Calculated properties

At the DD-PBE0 level, oxygen interstitial (O_i) in amorphous InGaZnO4 (peroxide-type site, coordination in charge state 0: O_a (Ga 1.91 Å, In 2.63 Å), O_b (In 2.17 Å, In 2.24 Å)) (remark: a learned potential made the glass; not checked against measurements, and a related check on crystals missed; a single hole may be bound too weakly; one site in one model; includes a lasting rearrangement of the glass; a lower form of another sort isn't counted) shows a transition level below conduction band (0/-1) of 0.87 eV, a transition level below conduction band (-1/-2) of 2.05 eV, a transition level above valence band (0/-1) of 2.47 eV and a transition level above valence band (-1/-2) of 1.29 eV.
According to HSE06 ΔSCF, a Si atom (bonded to 2 O at 1.62 to 1.63 Å, 1 N at 1.72 Å and 1 S at 2.12 Å; bonded to the added S; 5.2 Å into the amorphous Si4O5N2 from the interface) at an N dangling bond (backed by two Si) with S in place of the N (charge 0; 4.8 Å into the amorphous Si4O5N2 from the interface) in a stack of Si4O5N2-covered Si(001) (remark: atoms' shifts narrowly missed their lab check; one small model of the interface; the frozen core made Si's shifts 12% too large in test molecules; includes this model's interface dipole) has a core-level Si 2p binding-energy shift (relative to the mean line inside the Si without the defect) of 3.34 eV.
At the optB88-vdW//rev-vdW-DF2 level, CH2NH_ads → CH2_ads + NH_ads on Mo2N(001) (β phase, Mo/N surface termination) (remark: the same calculation in rev-vdW-DF2 missed its lab check) shows an activation barrier from the adsorbed reactant of 1.55 eV and an energy of the transition state relative to the gas-phase reactant of -0.90 eV.
At the HSE06 level, an O vacancy holding one H in amorphous In-Ga-Zn oxide (In:Ga:Zn = 3:1:1) (mean over 4 sites with 3 In around the site) (remark: a learned potential made the glass; not checked against measurements; leaves out levels buried in the valence band; some of its traps are shallow in r2SCAN, and may ionise in a larger cell) shows a filled Kohn-Sham defect level relative to the conduction band minimum (charge -1) of -0.80 eV.